{"formula": "RhAg3Cu4", "sg": "Pmm2", "xc": "PET-OMat-S (machine-learned potential)", "mean atomic volume [A^3/atom]": 14}
{"formula": "Si2HCl5", "sg": "P2_1/c", "case": "+1.2% [001] uniaxial strain", "xc": "HSE06+D3", "theoretical min. direct gap [eV]": 6.194}
{"formula": "LiLa2AgO2Se2", "sg": "P-4m2", "xc": "DSH", "theoretical min. direct gap [eV]": 3.437}
{"formula": "AlSI", "sg": "P2_1/m", "xc": "PET-OMat-S+D3(BJ) (machine-learned potential)", "VRH shear modulus G [GPa]": 9.01, "isotropic Young's modulus in the Voigt–Reuss–Hill (VRH) scheme [GPa]": 22.16, "Poisson's ratio (Voigt–Reuss–Hill average)": 0.230}
{"formula": "Ta2Nb2Ni5", "sg": "Immm", "xc": "PET-OMat-S (machine-learned potential)", "remark": "without LO-TO splitting", "highest Γ-point phonon frequency [cm-1]": 240}
{"formula": "tetragonal perovskite SrSnO3", "case": "-1.2% [110] uniaxial strain", "xc": "hybrid DFT (HSE06)", "strong optical absorption onset E_onset at 10 μm⁻¹ [eV]": 5.293, "reflectance (589 nm) [%]": 9.448, "n(589 nm)": 1.888, "extinction coefficient at 589 nm": 0.000, "n(193 nm)": 2.091, "extinction coefficient at 193 nm": 0.236}
{"formula": "Mg2FeH6", "sg": "Fm-3m", "case": "strained +6.75% in shear between [110] and [001]", "xc": "MACE-MPA-0 (machine-learned potential)", "strain-induced change in total energy [meV per atom]": 6.543, "τ [GPa]": 4.326}
{"formula": "K2NiF4-type Rb2ZnF4", "xc": "GLLB-SC", "theoretical min. direct gap [eV]": 9.195}